{"formula": "wurtzite aluminium nitride", "sg": "P63mc", "case": "point defect Ca(Al), charge +1, spin 1, about Cs symmetry, nucleus: N with 3 Al at 1.91 to 1.94 Å and 1 Ca at 2.23 Å, with the most spin, mean of 2 alike", "xc": "r²SCAN on HSE06 geometries", "¹⁴N quadrupole coupling constant e²qQ/h [MHz]": 4.66, "Voronoi spin population of the atom [electrons]": 0.687}